Simulation summary

Formula & Symmetry & Method & Calculated band gap including spin-orbit coupling [eV] \\
\hline
HfZrAu$_{2}$Ge$_{4}$ & P4mm & r2SCAN & 0.00 \\